First-principles data

r2SCAN with HSE06 band edges + a polaron self-interaction correction gives Li_{Ga} in GaAl₇N₈ in Cm (alloy with an ordered atomic arrangement) (remark: such peaks were too low in GaN) a free-to-bound emission peak (radiative electron capture, initial q = -1) of 2.33 eV. r2SCAN with HSE06 band edges predicts that Ir on B's site in Al7BN8 in Cm (an ordered alloy) (remark: such peaks were too low in GaN) has a free-to-bound emission peak (radiative electron capture, initial q = +1) of 2.42 eV.